Calculated properties

1. monoclinic O2Zr [P2_1/c], La_Zr-Va_O associate, charge 0, spin 1/2, on the O site with 3 Zr at a mean 2.09 Å, about C1 symmetry, nucleus: O with 3 Zr at 2.09 to 2.16 Å and 1 La at 3.13 Å, 4.63 Å from the atom with the most spin: PBEsol on HSE06 geometries isotropic hyperfine interaction with the oxygen-17 nucleus -4.40 MHz, ¹⁷O anisotropic HFCC A_aniso (A∥ = A_iso + 2A_aniso) -1.68 MHz, oxygen-17 quadrupole coupling constant (QCC) -1.27 MHz, spin density integrated over the atom's Voronoi cell 0.034 electrons
2. amorphous multicomponent oxide with In, Ga and Zn cations in a mole ratio of 4:1:1, O atom (bonded to 2 In and 1 Ga; 2.47 Å from the defect) at interstitial H (charge +1; as a hydroxyl; nearest metals In at 2.6 Å, In at 2.7 Å, In at 2.7 Å, In at 3.0 Å and In at 3.1 Å): DFT (r2SCAN) (remark: such values missed their lab check; a learned potential made the glass) oxygen-17 quadrupolar coupling C_Q 3.46 MHz, η_Q 0.66
3. Si(111), with one H on each top Si atom, etch step (*Si)2SiBr2 → the surface without it + SiBr2(g) (SiBr2 leaving; once the site has reacted with 1 HBr), 1.15 nm² cell: r2SCAN+rVV10 (remark: the saddle may be that of another motion; so low a frequency is only rough) lower-bound value of the transition structure's imaginary frequency 23 cm⁻¹
4. c-In2O3, Mg_In-Va_In associate, on the In site with 6 O neighbours at a mean 2.18 Å and the In site with 6 O neighbours at a mean 2.19 Å, net spin 0 μB at charge -2 and 1 μB at charge -3, in a metastable form at charge -2: DFT (r2SCAN) (remark: one charge is never the lowest (negative U); a lower electronic state was found; the pair isn't bound at some charges; from an extrapolated curve; such values missed their lab check) E_rel (q = -3, from the q = -2 geometry) 3.60 eV